First-principles data

amorphous SiO2 with a free OH density of 1.4 nm⁻², etch step (*O)3Si(OH) + HCl(g) → (*O)2SiCl(OH) + *OH (HCl breaking the Si-O back bond), at the silicon atom originally bound to oxygen at 1.62, 1.63, 1.65 and 1.66 Å, with the 1.66 Å bond being cleaved, 1.45 nm² slab model
functional: r²SCAN+rVV10
remark: one patch of a glass that a learned potential made; one site of one small amorphous model; the surface is metastable, as it has a lower form
highest occupied level of the slab (before the step, relative to vacuum): -8.00 eV
lowest unoccupied level of the slab (before the step, relative to vacuum): -2.21 eV
change in the cell's outward dipole (at the transition state, from the surface before the step): -0.21 e Å